Sc5AlN6 in No. 12, N-site C (next to 1 Al and 5 Sc), 8.33% C-doped / GGA-PBE / computed E_LUMO − E_HOMO 0.000 eV
Ge2SbAlTe5 in P3m1, neutral Te-on-Al antisite, 36-atom cell / rev-vdW-DF2 (remark: doubtful) / total magnetization of the cell 0.437 μ_B / largest on-site spin moment 0.050 μ_B
LiBeAs in P4/nmm, (100) surface, 7.5 Å film / HSE06@PBE / computed E_g (direct) 2.172 eV
LiScO2 in P41212, (001) surface, 6.6 Å film / MACE-MPA-0 (machine-learned potential) / specific surface energy 1.18 J m-2
Bi2Te2Se in R-3m, sheet, 1 layer / SCAN (remark: doubtful: it includes the strain energy of another functional's geometry) / formation energy per atom -0.21 eV per atom
ordered SnS0.5Se0.5 in No. 38, nanosheet, 1 layer thick / rev-vdW-DF2 (remark: doubtful) / valence band maximum below the vacuum level 4.44 eV
moganite (silicon(IV) oxide), (001) face, 10.3 Å thick film / r²SCAN / E_vac − E_CBM 4.40 eV [measured: SiO2 (amorphous): electron affinity 0.9 eV (300 K, approximate)]
Ge3C in P-6m2, (11-20) surface, 5.5 Å film / GGA-PBE / work function Φ 4.48 eV
SnHfTi2O8 in No. 156 / MS2 (remark: doubtful) / average electron effective mass 4.71 m_e
BaSrTiSnO6 in No. 82 / rigid-ion Morse (force field) (remark: doubtful) / G_VRH 90.53 GPa / polycrystalline Young's modulus (Hill) 228.4 GPa / largest normal-mode wavenumber at the simulation cell's Brillouin-zone center 832.4 cm⁻¹ / ν_H 0.262 / polycrystalline P-wave velocity 6.732 km s⁻¹ / transverse elastic wave velocity in the polycrystal 3.825 km s⁻¹
AuBe in P213, (001) surface, 11.6 Å film / GGA-PBEsol / average distance from each atom to its closest neighbor 2.396 angstrom / height difference between the highest and lowest nuclei in the film 9.943 angstrom / shortest interatomic contact 2.311 angstrom
ordered Mg0.5Zn0.5O in No. 12, (010) face, 6.1 Å thick film / LDA / E_vac − E_CBM 4.40 eV
Ag12Sn3Sb in No. 25 / AM05 / electronic density of states near the Fermi level (within about 0.4 eV) 0.259 states/eV per atom
Cd3SSeTe in No. 44, (010) face, 8.9 Å thick film / GLLB-SC / computed energy band gap 2.16 eV
mullite-type Bi2Al4O9, neutral Bi monovacancy, calculated in a cell of 30 atoms / r²SCAN / average outward displacement of the defect's nearest neighbors 0.244 angstrom / max. displacement of host atoms 0.584 angstrom
In5AlN6 in P3m1, neutral In vacancy (site 2 of 5), 36-atom cell / LAK / total magnetization of the cell 3 μ_B / largest on-site spin moment 0.580 μ_B
Sc4AlInN6 in Cmmm / LDA / density 5.208 g/cm^3 / average distance from each atom to its closest neighbor 2.147 angstrom / lattice constant a 4.422 angstrom / lattice constant b 13.25 angstrom / cell parameter along the c axis 4.416 angstrom / mean In–neighbor distance (6 nearest neighbors) 2.237 angstrom
FeCoNi in No. 107, (100) face, 3.7 Å thick film / LDA / work function Φ 4.25 eV
In2GaSb3 in No. 44, (100) face, 4.5 Å thick film / AM05 / E_vac − E_CBM 3.52 eV
HfTaTe4 in No. 10, nanosheet, 4 layers thick / r²SCAN+rVV10 / work function Φ 4.61 eV
Mo4S3Se4Te in No. 6, neutral Mo monovacancy (next to 3 S, 1 Se and 2 Te), 24-atom supercell, referenced to the pure elements / LDA (remark: doubtful: it includes the strain energy of another functional's geometry) / defect formation energy 4.53 eV
ordered CdS0.2Te0.8 in No. 160, (11-20) face, 9.2 Å thick film / Stillinger-Weber (force field) / specific surface energy 0.59 J m-2
sinoite (disilicon dinitride oxide), (110) face, 4.7 Å thick film / r²SCAN / E_vac − E_CBM 3.02 eV
magnesium chromite (MgCr2O4) in No. 141, O-site N, substitution level 1/16 / GGA-PBEsol / energy of substitution 3.38 eV